Simulation summary

formula  space group  system  functional  remark  result
freestanding (100)-oriented antipolar Pbca HfO2 thin film with a thickness of 6 cation layers  -  indexed on a 10.0 × 5.2 × 5.0 Å cell, with 4 H2O taken up on each face per 26 Å² cell  PBEsol on r²SCAN+rVV10 geometries  the same calculation in r2SCAN+rVV10 missed its lab check  γ_surf (mean of both faces, relative to the crystal and free H2O at 0 K) -1.06 J/m^2; energy of adsorption on the initially bare film, per H2O (negative when energetically favoured) -1.236 eV
Al3Hf  I4/mmm  Hf_Al-V_Al pair, D022 structure  r2SCAN meta-GGA  not checked against measurements; its lowest form is Hf vacancy plus 2 × Hf on Al's site  saddle-point volume minus initial-state volume for a jump along c 2.4 Å³; harmonic TST attempt frequency (Vineyard) for hops along c 25 THz; modulus of the saddle-point imaginary phonon frequency for c-axis migration 1.8 THz
aqueous reaction H3PO4 + Ga(OH)2(OGaF(OH)(H2O))(H2O) → P(O)(OH)2(OGaF(OH)(H2O)) + Ga(OH)3(H2O)  -  undissociated molecules at 1 mol/L in pure water, no explicit solvent  LC-ωPBE-D3(BJ)/SMD//B3LYP-D4  checked against only a few measurements  free-energy change ΔG from reactants to products at 25 °C 3.1 kJ mol⁻¹
one Si atom on free-standing graphene with a divacancy  -  -  r²SCAN+rVV10  a trap on the path costs more to leave; only between two bound sites, not for getting free  zero-point correction to the barrier to pass through the sheet from where it lands -0.01 eV
ZrO2 (polar orthorhombic, No. 29) doped with Y and Nb on 6.25% and 6.25% of the cation sites respectively  -  (001) film at -2% biaxial strain, one quasi-random Zr28Y2Nb2O64 cell  DFT (PBEsol)  not checked against measurements  mean static relative permittivity at constant strain 25.5; through-thickness static dielectric constant at fixed strain 27.5; average high-frequency dielectric constant ε_∞ 5.57; static dielectric tensor component ε_11 at fixed strain, with 1 along the long axis a 21.9; clamped static relative permittivity along b 27.0; static dielectric constant along the polar c axis at fixed strain 27.5
GaN in the flat-layer P6_3/mmc-type hexagonal structure (planarity imposed), cation sites 12.5% occupied by Ti and 4.17% vacant for charge neutrality  -  stress-free, one quasi-random Ga40Ti6N48 cell  DFT-LDA  not checked against measurements  lattice constant a 3.299 angstrom; unit-cell parameter c 4.572 angstrom
a shorted capacitor of polar (Pca21) Hf0.5Zr0.5O2 (001) between Ta-ended TaN(111) electrodes  -  8 cation planes thick, ordered alloy, rock-salt TaN strained to fit the film, abrupt single-domain model, polarization counted from cubic fluorite  r²SCAN+rVV10  not checked against measurements; an electrode reconstructed  zero-field P_z of the mid-film structure (cubic fluorite reference) 61.5 μC cm⁻²; electric displacement field (D) at the film midplane 63.2 μC cm⁻²; mid-film strain along the film normal, referenced to bulk with identical in-plane lattice constants -0.4 %
α-PbO2-type TiO2 with 2 Ca for Ti and 2 O vacancies in 8 formula units  -  lowest arrangement found, stress-free  r²SCAN+rVV10  this method missed its lab check; the rutile cell is probably only metastable; the rutile cell is partly reconstructed; the α-PbO2-type cell is probably only metastable; the α-PbO2-type cell is partly reconstructed; these methods wrongly put other TiO2 phases below rutile; the α-PbO2-type cell's phonons weren't tested  energy relative to rutile -123.3 meV per formula unit